Simulation summary

According to r²SCAN, a Ga atom (neighbours O at 1.79, 1.83, 1.86 and 1.94 Å; nearest metal Ga at 2.89 Å; 1.94 Å from the defect) at an O vacancy (charge +2; the missing O was bonded to 3 Ga; nearest metals Ga at 1.9 Å, Ga at 2.1 Å, Ga at 2.4 Å, Ga at 3.5 Å and Ga at 3.5 Å) in amorphous Ga2O3 (remark: such values missed their lab check; a learned potential made the glass) has a quadrupole coupling C_Q of ⁷¹Ga of 24.6 MHz and a field-gradient asymmetry η of 0.52.
According to optB86b-vdW on r²SCAN geometries, a W dopant on a Mo site in MoC (P-6m2, hexagonal) (remark: not checked against measurements) has a solution energy (against bulk W and bulk Mo) of -0.04 eV.
According to rev-vdW-DF2 on r²SCAN+rVV10 geometries, the reaction Si-O + HCl → Si-Cl + H-O of one molecule with one Si-O bond in amorphous SiO2 (low density) (at one 1.62 Å bond picked as typical, with the attacked Si bonded to 4 O, and the leaving O to 2 Si at an angle of 123° to the bond) (remark: barely checked against measurements; the glass is a bond-switching model; probably about 0.2 eV too low, to judge by coupled cluster on molecules) has a transition-state energy (relative to the free gas and the empty glass) of 1.68 eV and an activation barrier (from the molecule's lowest state beside the bond) of 2.01 eV.
According to r²SCAN ΔSCF on r²SCAN+rVV10 geometries, a Cl atom (bonded to 3 F, and to O of the surface) of intact adsorbed ClF3 on bare, unpassivated (-111) surface of the monoclinic polymorph of ZrO2 (coverage 0.75 per nm²) (remark: not checked against measurements; at best metastable, as a reacted form is lower) has an initial-state part of the Cl 2p3/2 shift (relative to Cl bonded to 3 F in gaseous ClF3) of -1.23 eV.
According to PBEsol on HSE06 geometries, the Zn–Pt complex (Zn_{Si}–Pt_{Si}) in Si (charge -1, spin 1/2, about Cs symmetry, nucleus: Si with 1 Pt at 2.32 Å and 3 Si at 2.35 to 2.39 Å, 2.32 Å from the atom with the most spin, mean of 2 alike) (remark: sensitive to the k-mesh; rough, as it's sensitive to the k-mesh; the isotropic part lacks core polarization) has an isotropic ²⁹Si hyperfine coupling a of -6.61 MHz and an axial ²⁹Si hyperfine coupling b (A∥ = a + 2b) of -2.52 MHz.
At the ωB97X-D3(BJ) level, the transition state of the gas-phase reaction CoCp2 + C6H5OH → Co(OC6H5)Cp + CpH (doublet path; second reactant: a molecular model of a phenolic hydroxyl; surface modeled: an oxidised carbon mask, or a resist) shows a H-C distance (forming bond) of 1.33 Å and a H-C Mayer bond order (forming bond) of 0.53.
At the HSE06 level, substitutional Al on the Si site with added H near the SiO2/4H-SiC{0001} interface (5.9 Å into the 4H-SiC from interface 1, the Si face, (0001), of 4H-SiC against SiO2) (remark: one site in one model; not checked against measurements) shows a binding energy (positive if bound) relative to interstitial H 7.0 Å into the 4H-SiC (Fermi level at the VBM of 4H-SiC) of 0.55 eV, a binding energy (positive if bound) relative to interstitial H 7.0 Å into the 4H-SiC (Fermi level at mid-gap of 4H-SiC) of 1.10 eV and a binding energy (positive if bound) relative to interstitial H 7.0 Å into the 4H-SiC (Fermi level at the CBM of 4H-SiC) of -1.58 eV.
At the r²SCAN+rVV10 level, the etch step *GaBr2 + HBr(g) → *GaBr2-Br + H (on 1 P), where Br is shared with Ga (HBr splitting its H-Br bond; once the site has reacted with 2 HBr) on bare GaP(110) surface (1.25 nm² cell) (remark: the saddle covers only a later part of the step) shows a Ga-Br distance at the transition state (a bond that the reaction forms) of 3.24 Å, a Br-H distance at the transition state (a bond that the reaction breaks) of 3.14 Å and a lower bound on the transition state's imaginary frequency of 86 cm-1.
According to optB86b-vdW on r²SCAN geometries, Na impurity in W2C (P-31m, trigonal) (rich limits set by the pure elements or spontaneous vacancies, ignoring other compounds) (remark: not checked against measurements) has an equilibrium activation energy of diffusion as an interstitial, from its most stable site (W-rich) of 5.82 eV and an equilibrium activation energy of diffusion as an interstitial, from its most stable site (C-rich) of 5.90 eV.
At the PBEsol ΔSCF on r²SCAN+rVV10 geometries level, an N atom (in C7H11NZr; bonded to 2 C and Zr; accepting an H bond from O) of the adsorbed product of the step O-H* + O-Zr(C5H5)(NMe2)2* → (O)2Zr(C5H5)(NMe2)* + HNMe2 (earlier: ZrCp(NMe2)3 binds at O-H and loses NMe2 as HNMe2) on hydroxylated hexagonal La2O3(0001), with 10.0 OH per nm² (coverage 0.83 per nm²) (remark: its lab check passed, but had no case like this; one of several forms of this termination; the surface is metastable, as it has a lower form; the product may have lower forms; a little less sure, as it converged slowly) shows a core-level N 1s binding energy (from the vacuum level of the adsorbate-free surface, calibrated to one measured line) of 401.13 eV.
According to rev-vdW-DF2, an ordered monolayer of the thiol C10H5F17S (R-SH → RS* + ½ H2, R = 1H,1H,2H,2H-perfluorodecyl) on bare WC(0001), ending in W (3.42 molecules per nm², 1 per cell) (remark: this kind of calculation missed its lab check; such changes were mostly too negative) has a change in work function on coating of -0.70 eV.
At the PBEsol at r²SCAN's lattice level, the Si–Ge complex (Si_{In}–Ge_{In}) in bixbyite In2O3 (Ia-3, cubic) (charge +2, C1 symmetry, local vibrational mode: the 2nd highest of 5 found about its light atoms, mainly a stretch of O-Si) (remark: its lab check passed, but had no case like this) shows a harmonic wavenumber of 736 cm-1.
At the PBEsol ΔSCF on r²SCAN+rVV10 geometries level, a C atom (in a molecule with no bond to the surface; bonded to 3 H and N; one of 8 alike) of intact adsorbed Hf(NMe2)4 on β-Si3N4(0001) slab terminated by 6.0 NH2 and 6.0 NH per square nanometer of surface (coverage 0.67 per nm²) (remark: its lab check passed, but had no case like this) shows a core-level C 1s binding energy (from the vacuum level of the adsorbate-free surface, calibrated to one measured line) of 290.24 eV.
According to HSE06 on r²SCAN+rVV10 geometries, O-doped wurtzite Al0.75Sc0.25N with O on 6.25% of anion sites and charge-compensating vacancies on 2.08% of cation sites ((0001) film at +2% biaxial strain, one quasi-random Al35Sc12N45O3 cell, lowest unconstrained path found for polarization reversal in 48 formula units) (remark: not checked against measurements) has a switching barrier of 57.9 meV per formula unit.
At the PBE0-D3(BJ)//ωB97X-D3(BJ) level, the gas-phase formation of WO(OOH)F3 and HF from WOF4 and H2O2 by protonolysis (remark: the same calculation in ωB97M-V missed its lab check on transition metals' reaction enthalpies) shows a reaction enthalpy at 298 K of 13.1 kJ/mol.
At the GGA-PBEsol level, TaAl3 (I4/mmm, tetragonal) (D022 structure, in shear on (001) along [010], other stresses relaxed) shows a true shear stress (at 1.4% shear strain) of 1.54 GPa, a true shear stress (at 3.5% shear strain) of 3.81 GPa, a true shear stress (at 7% shear strain) of 7.39 GPa, a true shear stress (at 10.5% shear strain) of 10.6 GPa, a true shear stress (at 14% shear strain) of 13.2 GPa and a true shear stress (at 17.5% shear strain) of 15.1 GPa.